Calculated properties

With r2SCAN+rVV10, we obtain for the band of the bend of SiH bonded to three Si (8 modes per cell) beside the reacting site before the step GeCl4(g) → GeCl3* + Cl* (at two bonded surface atoms (bare Si and bare Si)) on otherwise H-terminated Si(110) (1.3 nm² cell) an intensity-weighted mean harmonic frequency of 626 cm^-1 and a harmonic wavenumber ν̃ of the deuterated analogue (D instead of H) of 467 cm^-1.
Calculations on the band of the bend of OH bonded to three Al (mixed with the antisymmetric Al-O stretch of OH bonded to three Al; the lower in wavenumber of 2 such; 7 modes per cell) on hydroxylated α-Al₂O₃(0001) surface with 5.1 terminal and 5.1 bridging OH groups per nm² (1.4 nm² cell) with r2SCAN+rVV10 (remark: such values missed their lab check in r2SCAN+rVV10) yield an intensity-weighted mean harmonic frequency of 695 cm^-1 and a harmonic wavenumber ν̃ of the deuterated analogue (D instead of H) of 564 cm^-1.
With r2SCAN+rVV10, we obtain for a gain peak (mostly the antisymmetric N-C stretch of CH3 bonded to N) in the infrared difference spectrum (after less before, reacting groups only, field normal to the surface, 20 cm-1 line width) of the step SiMe3(NMe2) → SiMe3* + NMe2* on p(2×2) buckled-dimer reconstruction of clean Ge(100) (1.3 nm² cell) (remark: the product may have lower forms) a harmonic normal-mode frequency of 1180 cm^-1.
With GGA-PBEsol, we obtain for the band of the antisymmetric Si-O stretch of O bonded to C and Si (mixed with the skeletal bend at Si bonded to C, N and two O; one mode per cell) at the reacting site after the step N-H* + Si(nPr)(OMe)3 → N-Si(nPr)(OMe)2* + MeOH on β-Si₃N₄(0001) with 6.0 NH₂/nm² and 6.0 NH/nm² (1.5 nm² cell) (remark: such values missed their lab check in r2SCAN+rVV10; the product may have lower forms) a harmonic normal-mode frequency of 799 cm^-1.
With r²SCAN, we obtain for the Si-Cd pair (SiGa–CdGa) in GaN (charge 0, C1 symmetry, local vibrational mode: the 9th highest of 10 found about its light atoms, in a phonon gap) (remark: its lab check passed, but had no case like this; the defect has a further local mode, which wasn't calculated) a mode frequency (harmonic) of 398 cm^-1 and a harmonic frequency with the defect's ²⁸Si replaced by ³⁰Si of 392 cm^-1.
With GGA-PBEsol, we obtain for the band of the bend of OH bonded to two Hf (the 2nd highest in wavenumber of 3 such; 3 modes per cell) at the reacting site after the step O-H* + O-MoO2Cl* → (O)2MoO2* + HCl (earlier: MoO2Cl2 binds at O-H and loses Cl as HCl) on hydroxylated monoclinic HfO2(001), with 7.6 bridging OH per nm² (1.1 nm² cell) (remark: such values missed their lab check in r2SCAN+rVV10; the product may have lower forms) an intensity-weighted mean harmonic frequency of 814 cm^-1.
With rev-vdW-DF2, we obtain for the band of the Ga-O stretch of O bonded to two Ga and In (mixed with the In-O stretch of O bonded to two Ga and In; one mode per cell) at the reacting site after the step O-GaMe2* + H2O → O-GaMe(OH)* + CH4 (earlier: GaMe3 binds at O-H and loses Me as CH4) on amorphous InGaZnO4 with 6.9 OH per nm² (1.2 nm² cell) (remark: such values missed their lab check in r2SCAN+rVV10; one small patch, and a learned potential made the glass; the product may have lower forms) a harmonic normal-mode frequency of 628 cm^-1.
With HSE06 at r2SCAN's lattice, we obtain for the Si-O pair (SiAl–OAs) in AlAs (charge 0, C3v symmetry, local vibrational mode: the highest of 8, 2-fold degenerate) a harmonic frequency calculated in the 64-atom host supercell with one k-point of 502 cm^-1.